Calculated properties

Q: What does DFT-r2SCAN give for an O atom (bonded to 3 In; 2.70 Å from the defect) at an O vacancy (charge +2; the missing O was bonded to 4 In; nearest metals In at 2.3 Å, In at 2.5 Å, In at 2.5 Å, In at 3.1 Å and In at 3.6 Å) in amorphous In-Ga-Zn oxide (In:Ga:Zn = 10:1:1) (remark: such values missed their lab check; a learned potential made the glass)?
A: The quadrupole coupling C_Q of ¹⁷O is 4.99 MHz and the field-gradient asymmetry η is 0.13.

Task: estimate the DFT-r2SCAN result for an O atom (bonded to 2 Ga; to 3 Ga without the defect; 2.41 Å from the defect) at an O vacancy (charge +2; the missing O was bonded to 3 Ga; nearest metals Ga at 1.4 Å, Ga at 2.0 Å, Ga at 2.3 Å, Ga at 2.7 Å and Ga at 3.3 Å) in glassy Ga2O3 (remark: such values missed their lab check; a learned potential made the glass).
Answer: quadrupole coupling C_Q of ¹⁷O -5.26 MHz and field-gradient asymmetry η 0.71

Task: estimate the HSE06 on r²SCAN geometries result for an O atom (bonded to 1 In and 2 Ga; 3.39 Å from the defect) at an O vacancy holding one H (charge -1; as H on metal; the missing O was bonded to 1 In and 2 Ga; nearest metals Ga at 1.7 Å, In at 1.8 Å, Ga at 2.1 Å, Ga at 3.0 Å and Ga at 3.5 Å) in amorphous multicomponent oxide with In, Ga and Zn cations in a mole ratio of 2:3:1 (remark: such values missed their lab check; a learned potential made the glass; the structure isn't a minimum in HSE06; metals trap two of the electrons, and in HSE06 such forms are almost never as stable as charge +1; includes a lasting rearrangement of the glass).
Answer: quadrupole coupling C_Q of ¹⁷O 5.26 MHz

Q: What does DFT-r2SCAN give for an O atom (bonded to 1 In, 1 Ga and 2 Zn; 2.65 Å from the defect) at an O vacancy (charge 0; the missing O was bonded to 2 In and 2 Zn; nearest metals Zn at 1.5 Å, In at 1.9 Å, In at 2.0 Å, Zn at 2.9 Å and Zn at 3.5 Å) in amorphous In-Ga-Zn oxide (In:Ga:Zn = 5:1:3) (remark: such values missed their lab check; a learned potential made the glass; the structure isn't a minimum in HSE06)?
A: The quadrupole coupling C_Q of ¹⁷O is 1.74 MHz and the field-gradient asymmetry η is 0.75.

Task: estimate the LAK on r²SCAN geometries result for an O atom (bonded to 2 In and 2 Zn; 3.03 Å from the defect) at interstitial H (charge -1; as a hydroxyl; nearest metals Zn at 2.4 Å, Zn at 2.7 Å, Zn at 2.7 Å, In at 2.8 Å and In at 2.9 Å) in amorphous In-Zn oxide (In:Zn = 2:1) (remark: such values missed their lab check; a learned potential made the glass; it may ionize in a larger cell; metals trap two of the electrons, and in HSE06 such forms are almost never as stable as charge +1; includes a lasting rearrangement of the glass).
Answer: quadrupole coupling C_Q of ¹⁷O -2.81 MHz

Q: What does DFT-r2SCAN give for an O atom (bonded to 2 Ga and 1 Zn at 1.87 to 2.00 Å) in amorphous Ga-Zn mixed oxide with a molar Ga-to-Zn ratio of 2:1 (pristine, quenched model 5) (remark: such values missed their lab check; a learned potential made the glass)?
A: The quadrupole coupling C_Q of ¹⁷O is 2.81 MHz and the field-gradient asymmetry η is 0.23.

Q: What does LAK on r²SCAN geometries give for an O atom (bonded to 3 In and 1 Zn; 3.20 Å from the defect) at an O vacancy with one H 4.2 Å away (charge -1; as H on metal; the missing O was bonded to 2 In, 1 Ga and 1 Zn; the metals nearest to the vacant site are In at 1.6 Å, In at 2.0 Å, Zn at 2.2 Å, Ga at 3.3 Å and Ga at 3.4 Å) in glassy InGaZnO4 (remark: such values missed their lab check; a learned potential made the glass; metals trap two of the electrons, and in HSE06 such forms are almost never as stable as charge +1)?
A: The quadrupole coupling C_Q of ¹⁷O is 1.28 MHz.

Q: What does LAK on r²SCAN geometries give for an O atom (bonded to 2 In and 1 Ga; 2.06 Å from the defect) at an O vacancy (charge +2; the missing O was bonded to 2 In and 2 Ga; nearest metals Ga at 2.3 Å, In at 2.3 Å, Ga at 2.4 Å, In at 2.6 Å and Ga at 3.4 Å) in amorphous In-Ga mixed oxide with a molar In-to-Ga ratio of 3:1 (remark: such values missed their lab check; a learned potential made the glass; includes a lasting rearrangement of the glass)?
A: The quadrupole coupling C_Q of ¹⁷O is 5.95 MHz.